A neutral S monovacancy (VS) (next to 3 Al and 1 In) in CuInAl₄S₈ (space group R3m, no. 160) (28-atom supercell, referenced to the pure elements) was studied in GGA-PBE, where its formation energy E_f equals 2.81 eV.
A neutral O monovacancy (VO) (4-fold site) in KLiTa₂O₆ (space group R3, no. 146) (30-atom supercell, referenced to the pure elements) was studied in r²SCAN+D3(BJ)-ATM (remark: doubtful: it includes the strain energy of another functional's geometry), where its formation energy E_f equals 6.62 eV.
Within GGA-PBE, a neutral Ga-on-Al antisite (GaAl) in InGaAlP₃ (space group P3m1, no. 156) (24-atom supercell, referenced to the pure elements) is found to have a formation energy E_f of 0.44 eV.
Within GGA-PBE, a neutral lattice vacancy (VPt) in platinum (space group I4/mmm, no. 139) (-1% biaxial (001) strain, 27-atom supercell, elemental reference states) (remark: doubtful) is found to have a formation energy E_f of 0.64 eV. As measured, Pt (fcc, Fm-3m) has a vacancy formation energy of 1.31 eV (quenching).
A neutral S-on-Be antisite in BeZnS2 (space group P3m1) (under -3% of biaxial strain in the (0001) plane, 36-atom cell, from the pure elements) was studied in GGA-PBE, where its formation energy E_f equals 4.72 eV.
A neutral Te vacancy (site 6 of 7) in W4SeTe7 (space group P3m1) (36-atom cell, from the pure elements) was studied in rVV10, where its formation energy E_f equals 2.46 eV.
A neutral In monovacancy (VIn) (next to 1 In and 3 Se) in In₃GaSe₃S (space group P3m1, no. 156) (32-atom supercell, referenced to the pure elements) was studied in DFT-LDA (remark: doubtful: it includes the strain energy of another functional's geometry), where its formation energy E_f equals 2.98 eV.
Within GGA-PBEsol, a neutral Ti vacancy in Heusler TiAlRu2 (space group Fm-3m) (32-atom cell, from the pure elements) is found to have a formation energy E_f of 4.73 eV.